First-principles data

Compound  System  Theory  Remark  Result
oxygen interstitial at the asymmetric Σ33 grain boundary (-2 -13 5)/(-3 -3 2) in body-centered cubic molybdenum, 33.6° misorientation  MLFF-screened site, rank 76 out of 90 counting from the most stable, areal solute concentration 0.72 atoms/nm²  r2SCAN + Landauer transport  this method missed its lab check on pure metals' clean boundaries  ΔRA relative to the clean boundary 0.088 fΩ m²; RA product 0.927 fΩ m²; mean electron reflection probability for incidence from the (-2 -13 5) grain 53.3 %; mean electron reflection probability for incidence from the (-3 -3 2) grain 52.6 %; G/A (Landauer) 0.5713 ×10¹⁵ S/m²
oxygen at a Σ7 (321)[-111] symmetrical tilt grain boundary in face-centered cubic copper  interstitial impurity, 1.05 impurity atoms per nm²  LAK + Landauer transport  the same calculation in r2SCAN missed its lab check on pure metals' clean boundaries; may not be converged  ΔRA relative to the clean boundary 0.118 fΩ m²; RA product 0.280 fΩ m²; average probability of electron reflection 24.2 %; G/A (Landauer) 0.8649 ×10¹⁵ S/m²
interstitially dissolved B at the Σ3 (112)[1-10] symmetric tilt grain boundary in CsCl-type NiAl  with 4.98 solute atoms per square nanometre  PBEsol + Landauer transport  the same calculation in r2SCAN missed its lab check on pure metals' clean boundaries; may not be converged  ΔRA relative to the clean boundary 0.322 fΩ m²; RA product 0.603 fΩ m²; average probability of electron reflection 38.8 %; G/A (Landauer) 0.6434 ×10¹⁵ S/m²
Mg impurity at the hcp Ru (10-11)[1-210] symmetric tilt GB  on Ru sites, solute coverage 2.53 atoms/nm²  PBEsol + Landauer transport  the same calculation in r2SCAN missed its lab check on pure metals' clean boundaries; may not be converged  ΔRA relative to the clean boundary 0.306 fΩ m²; RA product 0.590 fΩ m²; average probability of electron reflection 48.8 %; G/A (Landauer) 0.8267 ×10¹⁵ S/m²